First-principles data

## hexagonal niobium iron antimonide (No. 186)
SevenNet-0 (machine-learned potential) results
compression modulus: 149 GPa

## tetragonal Cr2PdCu (No. 123)
PET-OMat-S (machine-learned potential) results
compression modulus: 215 GPa